Calculated properties

Formula	Case	Functional	Remark	Binding energy (positive if bound) relative to interstitial F 7.2 Å into the bixbyite In2O3 (Fermi level at the VBM of bixbyite In2O3) [eV]	Binding energy (positive if bound) relative to interstitial F 7.2 Å into the bixbyite In2O3 (Fermi level at mid-gap of bixbyite In2O3) [eV]	Binding energy (positive if bound) relative to interstitial F 7.2 Å into the bixbyite In2O3 (Fermi level at the CBM of bixbyite In2O3) [eV]
an O vacancy with added F near the interface of amorphous Al2O3 on bixbyite In2O3(001)	4.7 Å into the bixbyite In2O3 from interface 1	HSE06 hybrid DFT	one site in one model; not checked against measurements	0.43	3.04	3.30